Calculated properties

DFT (r2SCAN) gives LiMgPt2Sb2 (#122) a net moment of 0.00 μB per atom.

DFT (r2SCAN) gives Au2SiP2 (#122) an energy of formation of -0.07 eV per atom.

DFT-PBEsol predicts that PbThTe (#129) has a density of 10.58 g/cm³ and a states at Fermi level of 0.32 per eV per atom.

a learned potential, harmonic, on a structure that the potential relaxed and DFT didn't predicts that LaI3 (P63/m) has a lowest optical phonon at Γ (negative if imaginary) by a learned potential of 57 cm⁻¹, a highest phonon at Γ without the LO shift by a learned potential of 128 cm⁻¹, a lowest phonon among the waves that double the cell (negative if imaginary) by a learned potential of 22 cm⁻¹, a most imaginary phonon (negative, or 0 if there is none) by a learned potential of 0 cm⁻¹, a top of the phonon spectrum by a learned potential of 158 cm⁻¹ and a mean phonon frequency by a learned potential of 89 cm⁻¹.